wurtzite ZnO with Mg on 50% of the cation sites, (0001) film at -1% biaxial strain, one quasi-random Zn24Mg24O48 cell, uniform polarization reversal through the layered hexagonal structure by HSE06 on r²SCAN+rVV10 geometries → calculated band gap (at the transition state) 4.17 eV
zinc blende ZnO, σ = 0 by HSE06 on r²SCAN+rVV10 geometries (remark: this method missed its lab check) → calculated band gap 2.44 eV
monoclinic (P21/c) ZrO2 with Y on 12.5% of the cation sites and compensating vacancies on 3.12% of the O sites, with the dopants clustered on neighbouring sites, σ = 0, Zr28Y4O62 supercell by r²SCAN+rVV10 (remark: not checked against measurements) → calculated band gap (counting any defect levels) 3.99 eV
zinc-doped Hf0.5Zr0.5O2 in the polar Pca2_1 phase, Zn on 6.25% of cation sites with compensating V_O on 3.12% of O sites, 0 GPa, Hf15Zr15Zn2O62 quasirandom supercell, single configuration by DFT-HSE06 (remark: not checked against measurements) → calculated band gap (counting any defect levels) 5.25 eV
SrTiO3 perovskite, +2% biaxially strained (111) film, Cc structure by DD-PBE0 on r²SCAN+rVV10 geometries (remark: not checked against measurements; functionals give different space groups) → calculated band gap 3.62 eV
cubic zinc-blende AlN with 29.2% of the cations substituted by Sc, 0 GPa, Al34Sc14N48 quasirandom supercell, single configuration by HSE06 on r²SCAN+rVV10 geometries (remark: this method missed its lab check) → calculated band gap (counting any defect levels) 4.11 eV
(31-40) 180° domain wall in wurtzite GaN, at +4% biaxial strain transverse to the polar axis, IDB* domain wall, kink-to-kink distance 3½ cells, step carried by the kinks already present by r²SCAN+rVV10 (remark: not checked against measurements; small changes of the gap are unreliable) → calculated band gap (of a single domain, on the supercell's k-mesh) 1.83 eV, calculated band gap (with the walls, on the supercell's k-mesh) 1.81 eV, valence band edge relative to a single domain's 0.03 eV, conduction band edge relative to a single domain's 0.00 eV
In,Ta-codoped polar orthorhombic HfO2 (Pca2₁) with 3.12% In and 3.12% Ta on the cation sites, 0 GPa, Hf30InTaO64 quasirandom supercell, single configuration by DFT-HSE06 (remark: not checked against measurements) → calculated band gap (counting any defect levels) 5.42 eV